Task: estimate the r2SCAN+U shifted to the HSE06 gap result for Mg14CrVO16 (P4/mmm).
Answer: refractive index at long wavelengths 1.72, electronic permittivity 2.96, refractive index at 589 nm 1.74, birefringence at long wavelengths 0.009, birefringence at 589 nm 0.010 and Abbe number 62

Q: What does r2SCAN shifted to the HSE06 gap+SOC give for CsP2IO8 (C2/m)?
A: The refractive index at long wavelengths is 1.89, the electronic permittivity is 3.57, the refractive index at 589 nm is 1.97, the birefringence at long wavelengths is 0.094, the birefringence at 589 nm is 0.119 and the Abbe number is 14.

Q: What does r2SCAN shifted to the HSE06 gap give for vaterite-type ErBO3 (C2/c)?
A: The refractive index at long wavelengths is 1.78, the electronic permittivity is 3.17, the refractive index at 589 nm is 1.80, the birefringence at long wavelengths is 0.010, the birefringence at 589 nm is 0.010 and the Abbe number is 71.
Experiment gives ErBO3 (phase not stated) a refractive index of 1.816 (at 589 nm, middle principal value).

Q: What does r2SCAN+rVV10 shifted to the HSE06 gap give for GaIn2BiS6 (P2_1/m)?
A: The refractive index at long wavelengths is 2.70, the electronic permittivity is 7.30, the refractive index at 589 nm is 2.93, the birefringence at long wavelengths is 0.085, the birefringence at 589 nm is 0.103 and the Abbe number is 9.0.

Task: estimate the r2SCAN+rVV10 shifted to the HSE06 gap result for SnAg2CaS4 (I-42m).
Answer: refractive index at long wavelengths 2.36, electronic permittivity 5.58, refractive index at 589 nm 2.66, birefringence at long wavelengths 0.022, birefringence at 589 nm 0.061 and onset of direct absorption at 1 per μm 2.13 eV

Q: What does r2SCAN+rVV10 shifted to the HSE06 gap give for Sr2BaAs2 (P-3m1)?
A: The refractive index at long wavelengths is 2.57, the electronic permittivity is 6.61, the refractive index at 589 nm is 3.08, the birefringence at long wavelengths is 0.043, the birefringence at 589 nm is 0.002 and the onset of direct absorption at 1 per μm is 2.16 eV.

Task: estimate the r2SCAN shifted to the HSE06 gap result for RaCuCmO2(BO3) (P4bm).
Answer: refractive index at long wavelengths 2.08, electronic permittivity 4.33, refractive index at 589 nm 2.18, birefringence at long wavelengths 0.272, birefringence at 589 nm 0.381 and Abbe number 12

Task: estimate the r2SCAN+rVV10 shifted to the HSE06 gap result for Cs3SbS3 (P213).
Answer: refractive index at long wavelengths 2.00, electronic permittivity 3.98, refractive index at 589 nm 2.09, Abbe number 14, onset of direct absorption at 1 per μm 3.60 eV and calculated onset above band gap 0.07 eV